Calculated properties

PBE run on C11b molybdenum disilicide, ε_biax = -1.5% in the (110) plane finished: electronic density of states near the Fermi level (within about 0.2 eV) = 0.081 states/eV per atom, E_strained − E_unstrained = 10.75 meV/atom, ⟨σ_∥⟩ (tension positive) = -8.640 GPa